Simulation summary

ω-titanium (-0.5% uniaxial strain along [0001]) was studied in optB88-vdW, where its mean Fermi velocity equals 2.164 10⁵ m/s.

Within HISS+SOC, HfPo (P6₃/mmc) (remark: doubtful) is found to have a mean Fermi velocity of 4.514 10⁵ m/s.

Within MS2, NiAs-type ScTe (P63/mmc) (+1.5% shear strain between [1-100] and [11-20]) (remark: doubtful) is found to have a mean Fermi velocity of 3.120 10⁵ m/s.

PdNi₃ (C2/m) (no spin) was studied in GGA-PBEsol, where its mean Fermi velocity equals 1.739 10⁵ m/s and its energy relative to the ferromagnetic start equals 65.75 meV per Ni atom.

BaAu₂ (P6/mmm) (on the lattice of BaGe2) was studied in SOGGA11 (remark: doubtful), where its mean Fermi velocity equals 5.128 10⁵ m/s.

Pd₃Cd (Pm-3m) was studied in WC (remark: doubtful), where its mean Fermi velocity equals 3.436 10⁵ m/s.

Within DFT-LDA, WC (tungsten carbide) (P6₃/mmc) (remark: doubtful) is found to have a mean Fermi velocity of 3.660 10⁵ m/s.

Measurements on Fe3Pt (Pm-3m) find an ordered moment of 2.7 μB (ordered fcc, for Fe). Within v2-sregTM, L12 Fe3Pt (Pm-3m) is found to have a mean Fermi velocity of 3.057 10⁵ m/s, a spin polarisation near the Fermi level of -71.60 % and a largest spin moment on one atom of 2.817 μB.

Within WC, HgTe (P63/mmc) (remark: doubtful) is found to have a mean Fermi velocity of 3.300 10⁵ m/s.

Within GGA-PBEsol, PtMnO2 (R-3m) (on the lattice of PtCoO2) (remark: doubtful) is found to have a mean Fermi velocity of 3.491 10⁵ m/s.

Within r²SCAN, SrAgSn (P-6m2) (remark: doubtful) is found to have a mean Fermi velocity of 8.345 10⁵ m/s.

Within rSCAN, tetragonal TiRh (+1.5% uniaxial strain along [001]) is found to have a mean Fermi velocity of 3.607 10⁵ m/s.

IrCo3 (C2/m) was studied in r²SCAN, where its mean Fermi velocity equals 3.795 10⁵ m/s, its spin polarisation near the Fermi level equals -54.47 % and its largest spin moment on one atom equals 2.008 μB.

Within MVS, Ag₂NiAu (P4/mmm) (at 1.5 GPa) is found to have a mean Fermi velocity of 4.897 10⁵ m/s.

Within r2SCAN+rVV10, WPt3 (R-3m) (remark: doubtful) is found to have a mean Fermi velocity of 5.602 10⁵ m/s.

Cu3Au-type PtCu₃ (-1% biaxial strain in the (110) plane) was studied in r²SCAN (remark: doubtful), where its mean Fermi velocity equals 5.635 10⁵ m/s.